Simulation summary

[PBEsol on HSE06 geometries] wurtzite gallium nitride (P63mc), Ca_Ga-S_N complex, charge +1, spin 1/2, about Cs symmetry, nucleus: N with 3 Ga at 1.95 to 2.02 Å and 1 Ca at 2.22 Å, with the most spin: isotropic ¹⁴N hyperfine coupling a = 14.2 MHz, axial ¹⁴N hyperfine coupling b (A∥ = a + 2b) = 19.9 MHz, quadrupole coupling eQVzz/h of ¹⁴N = 0.57 MHz, net spin on the atom (in its Voronoi cell) = 0.427 electrons
[RPBE at r2SCAN's lattice] ZrSiO4 (I41/amd), vacancy of O next to interstitial H, charge -2, C1 symmetry: bond length H-Zr (the shortest at the defect, 96-site cell, one k-point) = 1.888 Å
[r²SCAN] amorphous GaZnO_x (Ga/Zn = 1/1), Zn atom (bonded to 6 O; to 5 O without the defect; 2.80 Å from the defect) at interstitial H (charge -1; as a hydroxyl; nearest metals Zn at 2.4 Å, Zn at 2.5 Å, Ga at 2.6 Å, Ga at 2.7 Å and Zn at 2.7 Å) (remark: such values missed their lab check; a learned potential made the glass; metals trap two of the electrons; includes a lasting rearrangement of the glass): quadrupole coupling C_Q of ⁶⁷Zn = -26.6 MHz, field-gradient asymmetry η = 0.64
[r²SCAN] O interstitial near the m-HfO2(001)/a-SiO2 interface, 2.1 Å into the monoclinic HfO2 from interface 1, bonded to 1 O at charge +2, bonded to 1 Hf + 2 Si at charge -2 (remark: one site in one model; includes a wider rearrangement of the stack; the defect moves or rebonds away from this site; not converged with the cell's size; its depth differs with its charge; the same calculation in HSE06 missed its lab check): effective correlation energy U (charge +1) = -1.17 eV, effective correlation energy U (charge 0) = 1.40 eV
[DD-PBE0 on HSE06 geometries] beta-silicon nitride, Ir_i center, charge +1, spin 1, about S6 symmetry, nucleus: N with 3 Si at 1.76 Å and 1 Ir at 2.46 Å, 2.46 Å from the atom with the most spin, mean of 6 alike: isotropic ¹⁴N hyperfine coupling a = 9.28 MHz, axial ¹⁴N hyperfine coupling b (A∥ = a + 2b) = 1.99 MHz, quadrupole coupling eQVzz/h of ¹⁴N = -1.15 MHz, net spin on the atom (in its Voronoi cell) = 0.070 electrons
[rev-vdW-DF2//r2SCAN+rVV10] hydroxylated β-Ga2O3 substrate, (010) face, OH site density 5.8 nm^-2 (terminal) and 5.8 nm^-2 (bridging), reaction O-InEt2* + H2O → O-InEt(OH)* + C2H6 (co-reactant's ligand exchange; following O-H* + InEt3 → O-InEt2* + C2H6; the grafted In is bonded to one O and two OH of the surface), 1.37 nm² surface cell (remark: r2SCAN+rVV10 missed its lab check on barriers; a higher saddle may lie on the way; a lower path may exist; the saddle covers only a later part of the step; the saddle covers only part of the step): reverse barrier (from the adsorbed products) = 1.47 eV
[DD-PBE0 on HSE06 geometries] 2H-aluminum nitride, Mg_Al-Ti_Al complex, -1 charge state, S = 1/2, symmetry close to Cs: net spin on all the Al atoms = 0.05 electrons, net spin on all the Mg atoms = 0.00 electrons, net spin on all the N atoms = 0.07 electrons, net spin on all the Ti atoms = 0.87 electrons
[r2SCAN+rVV10//rev-vdW-DF2] sublimation Ga2(C5H4N)2(Me)4(s) → Ga2(C5H4N)2(Me)4(g) (C5H4N has SMILES [c-]1ccccn1), disordered molecular crystal modeled as ordered, space group C2/c, 4 formula units in the primitive cell (remark: the same calculation in rev-vdW-DF2 missed its lab check on differences between like compounds): static sublimation energy (no vibrations) = 122.7 kJ/mol, sublimation enthalpy at 298 K = 118.4 kJ/mol
[r2SCAN with half a core hole] amorphous InGaZnO_x (In/Ga/Zn molar ratio 2/1/1), O atom (neighbours In at 2.10 Å (which has 6 O), In at 2.15 Å (5 O), In at 2.19 Å (4 O), In at 2.25 Å (5 O)), pristine structure from quench run 7, 1 eV line broadening, absolute energy scale set by the measured peak of ZnO (remark: such values missed their lab check; a learned potential made the glass): onset of the O K-edge absorption (where the cross-section reaches 0.25 Mb) = 531.48 eV, centroid of the O K-edge absorption (over 528 to 548 eV) = 538.60 eV, peak energy of the O K-edge absorption (1st of 3 peaks) = 533.3 eV, peak energy of the O K-edge absorption (2nd of 3 peaks) = 537.5 eV, peak energy of the O K-edge absorption (3rd of 3 peaks) = 545.0 eV
[binary-encounter-Bethe (BEB) theory on G0W0 levels//ωB97X-D3(BJ)] gaseous InMe2(StBu), name: (tert-butanethiolato)dimethylindium (remark: not checked against measurements): electron-impact ionization rate coefficient (Maxwellian electrons, kT = 2 eV) = 1e-15 m³/s, electron-impact ionization rate coefficient (Maxwellian electrons, kT = 3 eV) = 7.1e-15 m³/s, electron-impact ionization rate coefficient (Maxwellian electrons, kT = 5 eV) = 4.2e-14 m³/s, electron-impact ionization rate coefficient (Maxwellian electrons, kT = 10 eV) = 2e-13 m³/s
[HSE06 ΔSCF on r2SCAN+rVV10 geometries] zinc-blende ZnS(110) at 1 ML H2S (one per top Zn), a third of it split into SH and H, F atom (in F5W; bonded to W; F-W 1.86 Å; one of 4 alike) of the adsorbed product of the step S-H* + WF6 → S-WF5* + HF, at a coverage of 0.82/nm² (remark: its lab check passed, but had no case like this; the surface is metastable, as it has a lower form; the product may have lower forms; less sure, as electrons probably drifted into a level that the hole pulls down): core-level F 1s binding energy (from the vacuum level of the adsorbate-free surface, calibrated to one measured line) = 690.04 eV
[PBEsol on HSE06 geometries] hexagonal lanthanum oxide, C_O center, charge 0, spin 1, on the O site with 6 La at a mean 2.73 Å, about C2h symmetry, nucleus: La with 6 O at 2.34 to 2.76 Å and 1 C at 2.79 Å, 2.79 Å from the atom with the most spin, mean of 4 alike: net spin on the atom (in its Voronoi cell) = 0.048 electrons
[DD-PBE0 on HSE06 geometries] alpha-alumina, C_Al-Zr_Al complex, charge -1, spin 1/2, about C1 symmetry, nucleus: Zr with 7 O at 1.91 to 2.82 Å and 1 C at 2.24 Å, part of the defect, 2.24 Å from the atom with the most spin (remark: this charge is never the stable one): quadrupole coupling eQVzz/h of ⁹¹Zr = -64.4 MHz, net spin on the atom (in its Voronoi cell) = 0.078 electrons
[rev-vdW-DF2] oxygen adatom layer on the aluminum-terminated NiAl(100) surface, surface cell area 1.0 nm² (remark: the surface itself rearranges): work function (12.1 per nm²) = 4.74 eV, mean Bader charge per adsorbate (12.1 per nm²) = -1.70 e
[RPBE on r2SCAN+rVV10 geometries] a shorted capacitor of wurtzite AlN (0001) between Pt(111) electrodes, 8 cation planes thick, fcc Pt strained to fit the film, single domain, with 1/3 O added for each outermost cation at its top interface, polarized toward the top interface (remark: not checked against measurements; an electrode reconstructed; an interface reacted; an electrode reconstructed in the reference capacitor): shift of the top interface's electron barrier from the stoichiometric interface's = -1.21 eV
[rev-vdW-DF2] otherwise H-covered Si(110), band of the Si-H stretch of SiH bonded to three Si (4 modes per cell) at the reacting site after the step GeCl4(g) → GeCl3* + Cl* (at two bonded surface atoms (bare Si and bare Si)), 1.3 nm² cell (remark: the product may have lower forms): harmonic wavenumber (intensity-weighted mean) = 2114 cm-1
[HSE06 ΔSCF on r2SCAN+rVV10 geometries] fluorinated monoclinic HfO2(-111) surface (18.3 F/nm²), Hf atom (bonded to 4 I, and to 2 F of the surface) of intact adsorbed HfI4, at a coverage of 0.76/nm² (remark: its lab check passed, but had no case like this; the surface is metastable, as it has a lower form; its calibration, in a metal, may not carry over; at best metastable, as a reacted form is lower; a bond of the surface opens; less sure for a transition metal in a compound): core-level Hf 4f7/2 binding energy (from the vacuum level of the adsorbate-free surface, calibrated to one measured line) = 23.10 eV
[rev-vdW-DF2//r2SCAN+rVV10] otherwise hydrogen-covered diamond (110) surface, reaction CH3* → CH2* + H* (decomposition of an adsorbed fragment; the group's H moves to a surface C atom that is bonded to its site) at two bonded surface atoms (C-CH3 and bare C), 1.07 nm² supercell (remark: r2SCAN+rVV10 missed its lab check on barriers): activation barrier = 1.56 eV, reverse barrier = 1.56 eV
[rev-vdW-DF2] SiHI2 adsorbed on Ni-terminated δ-Ni2Si(100) (axes b < a < c) precovered with 5.7 I per nm², 1.05 nm² cell (remark: this method missed its lab check on clean surfaces): formation energy (against HI(g), SiH4(g) and H2(g)) = -2.61 eV
[optB88-vdW//rev-vdW-DF2] reaction Ni(cyclo[CCHCHCHCH])(NO)* → Ni(NO)* + cyclo[CCHCHCHCH]* on Ni/Si-terminated NiSi(010) (axes b < a < c) (remark: the same calculation in rev-vdW-DF2 missed its lab check; an adsorbate's ring lies on the surface, and has nearly left its metal): activation barrier from the adsorbed reactant = 0.10 eV
[r2SCAN on HSE06 geometries] rutile GeO2 (P42/mnm), Mo on Ge's site, charge 0, spin 1, about D2h symmetry, nucleus: Mo with 6 O at 1.97 to 1.99 Å, part of the defect and with the most spin (remark: transition-metal guests' couplings missed their lab check; the orbital term is left out, and may be large): isotropic ⁹⁵Mo hyperfine coupling a = 69.0 MHz, axial ⁹⁵Mo hyperfine coupling b (A∥ = a + 2b) = -12.8 MHz
[DLPNO-CCSD(T)/CBS//B3LYP-D4 plus ωB97M-V/SMD solvation with no outer waters] the aqueous equilibrium [Ge(OH)5]⁻ + C2H5NO2 ⇌ [Ge(C2H3NO2)(OH)3]⁻ + 2 H2O, ligand, in any protonation state: acetohydroxamate (remark: not checked against measurements, and ωB97M-V/SMD's mean absolute error on binding constants is 9.3 log units): log10 of the equilibrium constant at 25 °C = 9.2
[r2SCAN+rVV10] Q³ α-cristobalite SiO2(101) surface (4.9 SiOH nm⁻²), band of the symmetric N-C stretch of CH3 bonded to N (2 modes per cell) at the reacting site after the step O-H* + HfCp(NMe2)3 → O-Hf(C5H5)(NMe2)2* + HNMe2, cell area 1.6 nm² (remark: such values missed their lab check in r2SCAN+rVV10; the product may have lower forms): harmonic wavenumber (intensity-weighted mean) = 947 cm-1, harmonic wavenumber with D in place of H = 834 cm-1
[r2SCAN+rVV10 on rescaled r2SCAN geometries] CoSi (cobalt monosilicide) (P213), He_i center, most stable position, referenced to gas-phase He (remark: not checked against measurements): solution energy (without zero-point energy) = 6.07 eV, solution energy (with zero-point energy from r2SCAN) = 6.18 eV
[r²SCAN] diffusion of the Si vacancy along the (112)[1-10] symmetric tilt grain boundary in C11b WSi2 (remark: not checked against measurements): segregation energy from the same defect in bulk WSi2 (negative if bound) = -1.27 eV
[r2SCAN with HSE06 band edges] fluorite ceria, Ar_i center, atoms exchanged with reservoirs of the pure elements (remark: a lower state may be missing; not checked against measurements): formation energy with Fermi level in mid gap = 5.35 eV, most stable charge with Fermi level in mid gap = 0.00 e
[PBE0-D3(BJ)/SMD//B3LYP-D4] conversion of H3PO4 and Ge(OH)(OGeH3)3 to P(O)(OH)2(OGe(OH)(OGeH3)2) and GeH3(OH) in aqueous medium, pure water as a continuum only, non-dissociated solutes at 1 mol/L (remark: checked against only a few measurements): Gibbs energy of reaction at 25 °C = -7.7 kJ/mol
[LDA] HfO2 (polar orthorhombic Pca2₁) doped with Ba on 6.25% of the cation sublattice and charge-balanced by vacancies on 3.12% of O sites, lattice-matched to the polar phase's (001) plane under 0% biaxial strain, own minimum-energy orientation, cation disorder from a single Hf30Ba2O62 SQS (remark: not checked against measurements): shortest edge of the pseudocubic cell = 4.973 Å, middle edge of the pseudocubic cell = 5.054 Å, longest edge of the pseudocubic cell = 5.226 Å
[PBE0-D3(BJ)/SMD//B3LYP-D4] HF-facilitated reaction of water with SiCl2(OH)-Cl that breaks the Si–Cl bond in aqueous solution, 3 additional explicit water molecules, 1 M etchant, associative mechanism (remark: this method missed its lab check; another of the molecules may react from a side branch more easily): Gibbs energy barrier at 25 °C (largest rise from the reactants or any minimum reached first) = 50.9 kJ/mol, log10 of the Eyring rate per bond in s⁻¹ (25 °C, 1 mol/L of etchant) = 3.9
[r2SCAN on r2SCAN+rVV10 geometries] adsorbate-free Ru (0001) facet, O atom (bonded to C and Hf) of intact adsorbed Hf(OtBu)4, at a coverage of 0.63/nm²: Bader charge of O (ground state) = -1.23 e, Bader charge of O (with the core hole, counting its charge) = -0.72 e, adsorbate's gain of Bader electrons with the core hole (which overstates the charge transfer) = 0.62
[LAK on r2SCAN geometries] niobium-doped Ga2O3 in the α (R-3c) phase (Nb on 3.12% of Ga sites, 1.3×10²¹ Nb atoms per cm³), neutral dopants on a regular lattice, r2SCAN cell of the dopant-free crystal, SOC off (remark: the same calculation in HSE06 missed its lab check): theoretical change in the band gap on doping (between the host-like band edges) = 0.140 eV
[PBEsol ΔSCF on r2SCAN+rVV10 geometries] bare Ta(110), surface Ta atom (bonded to 10 Ta, and to O and C of the adsorbate; 0.1 Å above the adsorbate-free surface's top heavy atom; one of 4 alike) beside intact adsorbed Mo(CO)6, coverage 0.81 per nm² (remark: its lab check passed, but had no case like this): core-level Ta 4f7/2 binding energy (from the Fermi level, calibrated to one measured line) = 22.28 eV, core-level Ta 4f7/2 binding-energy shift (relative to the substrate's own line) = 0.71 eV